Calculated properties

## W3Mo (Immm)
hybrid DFT (HSE06) results
formation energy from the elements: 0.00 eV/atom

## Cu3N (Pm-3m)
MACE-MPA-0 (machine-learned potential) results
frequency of the lowest Γ-point optical mode (negative values denote imaginary frequencies): 88.75 cm^-1

## SnSb2Te4 (R-3m), -1% uniaxial strain along [1-100]
rVV10 results
strain-induced change in total energy: 0.521 meV/atom
σ_uniaxial (tensile > 0): -0.485 GPa

## Al3CuNiPt (P3m1), +2.4% uniaxial strain along [1-100]
DFT (r2SCAN) results
volume: 13.1 Å^3/atom

## Al6NbZr (C2/m)
DFT-PBEsol results
electronic DOS in a window of about ±0.2 eV centered on the Fermi energy: 0.289 states/eV per atom
G_VRH: 97.96 GPa
E_Hill: 231.1 GPa
Poisson's ratio νH in the Hill approximation: 0.179
polycrystalline longitudinal sound velocity: 7.576 km s⁻¹
transverse acoustic velocity vT in polycrystalline form: 4.735 km s⁻¹

## SnGe5Si2 (R3m)
hybrid DFT (HSE06) results
formation energy from the elements: 0.06 eV/atom

## TiRuAl2 (F-43m)
DFT-PBEsol results
harmonic average of the effective mass of holes over crystal directions: 0.618 m_0
G_VRH: 56.43 GPa
E_Hill: 152.6 GPa
elastic stiffness coefficient c11: 194.2 GPa
elastic stiffness coefficient c12: 161.2 GPa

## Na2ZnSnSTe3 (Cm), on the lattice of Ag2ZnSnSTe3
PET-OMat-S (machine-learned potential) results
remark: without LO-TO splitting
highest phonon wavenumber at q = 0 (without LO–TO splitting): 319 cm^-1

## Li2TeO3 (P321)
MACE-MPA-0 (machine-learned potential) results
remark: without LO-TO splitting
highest phonon wavenumber at q = 0 (without LO–TO splitting): 724 cm^-1

## PbZrBa2O6 (Fm-3m), +1% uniaxial strain along [111]
DFT-PBEsol results
strain-induced change in total energy: 0.845 meV/atom
σ_uniaxial (tensile > 0): 1.795 GPa

## Ac2ZnO4 (I4/mmm)
hybrid DFT (HSE06) results
formation energy from the elements: -2.83 eV/atom

## Cs2HfCl6 (Fm-3m)
DFT-PBEsol results
highest zone-center phonon frequency of the computed cell: 322.6 cm^-1

## AuFe4Zr (F-43m), -0.5% biaxial strain in the (001) plane
MACE-MPA-0 (machine-learned potential) results
volume: 14.1 Å^3/atom

## AcCsSe2 (P6_3/mmc)
DFT-PBEsol results
total (electronic + ionic) dielectric constant: 11.8

## WMgS4 (P2/c), -3% biaxial strain in the (100) plane
DFT (r2SCAN) results
volume: 19.9 Å^3/atom

## Mo3NbTa2C3 (P3m1)
DFT-PBEsol results
remark: without LO-TO splitting
highest phonon wavenumber at q = 0 (without LO–TO splitting): 667 cm^-1

## In4BiNi (P4/mmm)
WC results
electronic DOS in a window of about ±0.4 eV centered on the Fermi energy: 0.494 states/eV per atom

## Zn2Cd3STe4 (R3m)
DFT (r2SCAN) results
remark: without LO-TO splitting
highest phonon wavenumber at q = 0 (without LO–TO splitting): 300 cm^-1

## CsRbN3I (P4212)
r2SCAN+D3(BJ) results
highest zone-center phonon frequency of the computed cell: 2118 cm^-1
energy of mixing ΔE_mix (reference states: Rb2N3I and Cs2N3I, both in space group P4/mbm): 7.355 meV/atom

## H2InIBr4 (P1)
r2SCAN+D4 results
volume: 31.1 Å^3/atom

## Ga4InP3As2 (I-4m2)
PET-MAD-S 1.6 (machine-learned potential) results
volume: 22.2 Å^3/atom

## Ta4C2Se2TeS (Cm)
BEEF-vdW results
volume: 18.6 Å^3/atom

## Al4AsSb3 (P-4m2), +2% uniaxial strain along [100]
DFT-PBEsol results
remark: without LO-TO splitting
highest phonon wavenumber at q = 0 (without LO–TO splitting): 340 cm^-1

## barium hexafluoroiridate(IV) (R-3m)
DFT (LDA) results
electronic DOS in a window of about ±0.2 eV centered on the Fermi energy: 0.922 states/eV per atom
electron spin polarization in an energy window around EF: -93.49 %
maximum site-projected spin moment: 0.630 μ_B